Computed values

When a Ga atom (bonded to 4 O; 3.69 Å from the defect) at an O vacancy with one H 3.2 Å away (charge -1; as H on metal; the missing O was bonded to 1 In, 1 Ga and 2 Zn; the metals nearest to the vacant site are Ga at 1.5 Å, In at 1.9 Å, Zn at 2.2 Å, In at 3.0 Å and In at 3.6 Å) in amorphous In-Ga-Zn-O (In:Ga:Zn = 2:1:2) is calculated with r²SCAN (remark: such values missed their lab check; a learned potential made the glass; metals trap two of the electrons, and in HSE06 such forms are almost never as stable as charge +1), the ⁷¹Ga quadrupole coupling constant (C_Q) is 12.5 MHz and the electric-field-gradient (EFG) asymmetry η is 0.84.

We ran rev-vdW-DF2 on Rh(C2H4)2(acetylacetonate) adsorbed on the Rh(111) surface pre-covered by 5.7 NH species per nm² (1.57 nm² cell, acac: acetylacetonate) and found that its r_max(Rh–C), adsorbate-internal bonds is 2.13 Å, its longest carbon-carbon bond length in the adsorbate is 1.50 Å, its Rh–O bond length in the adsorbate is 2.04 Å and its C–O bond length in the adsorbate is 1.29 Å.

We ran r2SCAN+rVV10 on a surface Ga atom (bonded to 3 N, and to O of the adsorbate; level with the adsorbate-free surface's top heavy atom) beside intact adsorbed W(CO)6 on bare GaN(10-10) surface (1.01 nm⁻² coverage) (remark: at best metastable, as a reacted form is lower) and found that its Ga-N bond length (min) is 1.86 Å, its maximum Ga–N bond length is 1.94 Å and its length of the Ga-O bond to the adsorbed species is 2.05 Å.

We ran DD-r2SCAN on an Ir dopant on a Ga site in monoclinic gallium oxide (gallium site having 6 oxygen neighbours, mean distance 2.00 Å, excess of spin-up over spin-down worth 1 μB at charge +1 and 0 μB at charge 0) (remark: the host also self-traps holes; such values missed their lab check) and found that its Eem for hole capture at q = 0 (vertical, if radiative) is 2.12 eV and its E_opt (vertical), hole photoionization to the valence band from charge +1 is 3.78 eV.

When a Pt substitutional neighboring F in an interstitial position in c-silicon (M_tot = 0 μ_B at q = +1, M_tot = 1 μ_B at q = 0, metastable state at q = +1) is calculated with HISS (remark: such barriers missed their lab check, and real ones can be far lower), the Marcus-theory energy barrier to electron capture, initial charge +1 is 0.62 eV and the Marcus activation energy for hole capture by the defect in charge state 0 is 0.63 eV.

We ran r²SCAN on polar orthorhombic (Pca21) Hf0.5Zr0.5O2 with Ce on 12.5% of the cation sites ((111) film at +2% biaxial strain, one quasi-random Hf14Zr14Ce4O64 cell, lowest unconstrained path found for polarization reversal in 32 formula units) (remark: not checked against measurements) and found that its energy barrier for polarization reversal is 17.4 meV per formula unit.

We ran r²SCAN on one impact of a neutral 5 eV O atom on free monolayer of h-BN (incident along the normal, on a line that passes 0.71 Å from B at the top and 0.73 Å from N at the top, slab at 0 K) (remark: not checked against measurements; one trajectory, not a mean) and found that its energy of the relaxed slab containing the O, plus the ejecta at rest, minus that of the untouched slab and the free projectile is -1.25 eV.

We ran r2SCAN+rVV10//rev-vdW-DF2 on the decomposition of SiH2Cl2* to SiH2Cl* + Cl* over silicon-terminated TaSi2(10-12) with preadsorbed tantalum (17.7 atoms/nm²) (supercell area of 1.53 nm²) (remark: the same calculation in rev-vdW-DF2 missed its lab check on clean surfaces' barriers; the surface itself rearranges; an adsorbed state may be short-lived; it may split as it lands; the layer has a lower arrangement that the search missed; further bonds break past the saddle) and found that its barrier height from the adsorbed reactant to the transition state is 0.03 eV.

When the band of the bend of CH bonded to two C and Hf (mixed with the C-C stretch of CH bonded to two C and Hf; the 3rd highest in wavenumber of 6 such; 2 modes per cell) at the reacting site before the step O-Hf(C5H5)(NMe2)(OH)* + H2O → O-Hf(C5H5)(OH)2* + HNMe2 (earlier: HfCp(NMe2)3 binds at O-H and loses NMe2 as HNMe2, then H2O replaces the grafted group's NMe2 with OH, releasing HNMe2) on α-cristobalite SiO2(101) with 4.9 single silanols per nm² (1.6 nm² cell) is calculated with rev-vdW-DF2 (remark: such values missed their lab check in r2SCAN+rVV10), the intensity-weighted ⟨ν̃_harm⟩ is 1052 1/cm.

We ran r²SCAN on Cl trapped at a vacancy of Si in Ni2Si in Pnma (Cl next to 9 Ni) and found that its nearest Cl–Ni separation is 2.23 Å and its Cl–vacancy distance (vacancy on the nearest ideal Si site) is 0.22 Å.

We ran rev-vdW-DF2 on the reaction Al(CH3)3Cl* + Cu* → Al(CH3)2Cl* + Cu(CH3)* on Al/Cu-terminated θ-CuAl2(101) (remark: the barrier may be too low, as DFT didn't follow the whole path) and found that its Al-C separation at the saddle point for the dissociating bond is 2.82 Å, its C···Cu distance in the TS geometry (bond making) is 2.63 Å, its magnitude of the TS imaginary frequency with the slab atoms held fixed is 45 1/cm, its q_ads(TS), net Bader charge is -1.63 e and its ΔZPE‡ (forward) is 0.00 eV.

When a B dopant on a Si site neighboring a F dopant on a C site in 4H-silicon carbide (4H polytype, charge +1, spin 1/2, on the hexagonal site of Si and the quasi-cubic site of C, about C1 symmetry, nucleus: Si with 4 C at 1.89 to 1.92 Å, 3.11 Å from the atom with the most spin) is calculated with HSE (remark: this charge is never the stable one), the spin-up minus spin-down electron count in the atom's Voronoi cell is 0.018 electrons, the s-orbital spin population in the atom's PAW sphere is 0.011 electrons, the local p-channel spin population (PAW-sphere projection) is 0.002 electrons and the d-orbital spin population in the atom's PAW sphere is 0.001 electrons.